First-principles data

formula, space group, case, theory, remark, result
molybdenum disilicide, "I4/mmm, No. 139", "freestanding nanowire (growth direction [100], diameter 1.65 nm), 51 atoms per repeat, as Mo17Si34, 300 K, current along the wire, by projection on atomic spheres", r2SCAN, "magnetic here, unlike the bulk, perhaps spuriously; functionals differ widely on its moments; its moments gain little, and may vanish with more k-points; another spin state competes; the k-mesh may miscount a channel", proportion of the total ballistic conductance G_bal on atoms with reduced coordination 77.0 %
near-interface oxygen vacancy in a-HfO2/a-InGaZn4O7, -, "0.9 Å into the amorphous InGaZn4O7 from interface 2, at a site bonded to 1 Hf + 1 In + 2 Zn", HSE06, one site in one model; the glass itself may hold the carrier; this method missed its lab check; includes rebonding, "vertical charge transition level above the VBM of amorphous InGaZn4O7 (charge +1 → 0) 2.73 eV; structural relaxation energy after vertical charging, q = +1 to q = 0 1.02 eV; vertical charge transition level above the VBM of amorphous InGaZn4O7 (charge 0 → +1) 0.69 eV; structural relaxation energy after vertical charging, q = 0 to q = +1 1.02 eV; mass-weighted distortion ΔQ (+1/0) 4.9 amu^½ Å"
BCl⁺ formation from gas-phase BCl2 (e⁻ + BCl2 → BCl⁺ + Cl + 2e⁻), -, -, B2GP-PLYP-D3(BJ)//ωB97X-D3(BJ), not checked against measurements, thermochemical reaction threshold ΔE(0 K) 13.26 eV
fluorinated β-Ga2O3 (010) surface with an F coverage of 11.6 nm⁻², -, "top Ga atom (originally bonded to 3 F and 2 O) carrying 2 CH3COO (the surface has 2 F fewer), 1.37 nm² cell", r2SCAN+rVV10, "a state may be metastable; the surface is metastable, as it has a lower form", "Bader net atomic charge (NAC) of Ga 2.11 e; total Bader charge of the ligands -1.23 e; outward relaxation of the Ga atom 0.19 Å; minimum Ga-surface bond length 1.88 Å; N_b(Ga–surface), remaining 4"
Ti(N(CH3)2)2Cp adsorbed on N/Ti-terminated TiN(100), -, -, RPBE//rev-vdW-DF2, the same calculation in rev-vdW-DF2 missed its lab check, "formation energy referenced to solid Ti and gas-phase CH4, NH3 and H2 9.93 eV"
clean Si0.25Ge0.75(001)-2×1, -, "band of the umbrella of GeH3 bonded to Si (one mode per cell) at the reacting site after the step GeH4(g) → GeH3* + H* (at the two atoms of one dimer (bare Si and bare Si)), 2.5 nm² cell", r2SCAN+rVV10, the product may have lower forms, harmonic frequency 773 cm⁻¹; vibrational wavenumber in the harmonic approximation with hydrogen exchanged for deuterium 555 cm⁻¹
clean Mo(211) surface, -, "recoil ejection of Mo from the surface, kick along the outward normal to the Mo atom, which has 8 Mo-Mo bonds to the surface and is outermost, 0.97 nm² cell at 0 K, one trajectory after a recoil of 7.444 eV", r2SCAN molecular dynamics, -, largest force drawing Mo back toward the surface 3.93 eV/Å; displacement of Mo along the outward surface normal at the maximum restoring force 0.56 Å; ejection angle from the surface normal as the Mo clears the surface 1 °; lateral kinetic energy of the Mo atom as it clears the surface 0.00 eV; total kinetic energy of the slab atoms at the moment the Mo comes clear 0.18 eV; largest displacement of any substrate atom when the molybdenum atom breaks free of the surface 0.17 Å
an isolated pair of neutral Sr and Hg atoms, -, "lowest electronic state found, head-on collision, by centre-of-mass energy", scalar-relativistic LDA, not checked against measurements, closest-approach distance at 1 eV 2.523 Å; closest-approach distance at 3 eV 2.229 Å; closest-approach distance at 10 eV 1.855 Å; closest-approach distance at 30 eV 1.536 Å; closest-approach distance at 100 eV 1.223 Å; closest-approach distance at 300 eV 0.970 Å
clean Cu(111) surface, -, "surface Cu atom (bonded to 9 Cu, and to Br of the adsorbate; level with the adsorbate-free surface's top heavy atom; one of 5 alike) beside reacted SiBr4 (split into Br3Si (on Cu) and Br (on Cu)), coverage 1.14 per nm²", r2SCAN ΔSCF on r2SCAN+rVV10 geometries, "its lab check passed, but had no case like this; other products may be lower", "E_B(Cu 2p3/2) (E_F = 0, calibrated to one experimental line) 932.62 eV; Cu 2p3/2 binding energy shift relative to the substrate peak -0.18 eV; Cu 2p3/2 core-level shift excluding final-state screening, relative to the same line of the substrate -0.32 eV; Cu 2p3/2 XPS shift due to final-state effects, measured from the substrate's own peak 0.14 eV"
amorphous indium gallium zinc oxide with an atomic ratio of In:Ga:Zn = 3:1:1, -, "O atom (bonded to 4 In at 2.12 to 2.29 Å), defect-free, quenched sample 3", LAK on r2SCAN geometries, such values missed their lab check; a learned potential made the glass, ¹⁷O QCC (C_Q) 2.73 MHz
gas-phase dissociative ionization e⁻ + Al(EtCp)Me → AlMe⁺ + EtCp + 2 e⁻, -, -, ωB97M-V//ωB97X-D3(BJ), not checked against measurements, thermochemical reaction threshold ΔE(0 K) 9.59 eV
LiSr2Ge3, "Pnnm, No. 58", "r2SCAN structure, axes c < a < b", r2SCAN + Boltzmann transport with a constant mean free path, not checked against measurements, three-axis average of the transverse orbital MR at a field-mean free path product of 100 T nm 1.6 %; three-axis average of the transverse orbital MR at a field-mean free path product of 1000 T nm 79 %; three-axis-averaged longitudinal orbital magnetoresistance at Bλ = 100 T·nm 0.91 %; three-axis-averaged longitudinal orbital magnetoresistance at Bλ = 1000 T·nm 20 %